Calculations on the reaction Hf(NMe2)4 → Hf(NMe2)3* + NMe2* (with further changes of bonds; Hf(NMe2)4 = tetrakis(dimethylamido)hafnium) on hydroxylated monoclinic HfO$_2$($\bar{1}$11) slab with a terminal OH density of 2.3 nm⁻² and a bridging OH density of 2.3 nm⁻² (1.31 nm² cell) with optB88-vdW//r2SCAN+rVV10 (remark: not checked against measurements; other bonds change too) yield an energy change from isolated reactants to adsorbed products, surface annealed of -4.10 eV. With HSE06 on r2SCAN geometries (VASP), we obtain for interstitial platinum at an intrinsic stacking fault on the (111) plane of Si in Fd$\bar{3}$m (charge 0, relative to its lowest site in the bulk) (remark: not checked against measurements) an E$_{site}$ at d = 0.0 Å from the fault center (next to 6 Si) of -0.373 eV. With r²SCAN, we obtain for C on Si's site next to interstitial C in 4H-SiC in P63mc (4H polytype, charge +2, Cs symmetry, local vibrational mode: the 3rd highest of 5) a harmonic isotopic shift Δν of the doubly labelled ¹³C₂ defect relative to the ¹²C₂ defect of -24.5 cm⁻¹. With r2SCAN on HSE06 geometries, we obtain for a defect pair of Sn incorporated on the Ga sublattice and N incorporated on the O sublattice in ZnGaInO$_4$ in P2/m (Ga and Zn ordered in rows, charge +1, spin 1/2, on the O site with 2 Ga and 2 Zn at a mean 2.03 Å, about C1 symmetry, nucleus: Zn with 4 O at 1.93 to 2.04 Å, 2.52 Å from the atom with the most spin) a local spin population from Voronoi analysis of 0.021 electrons.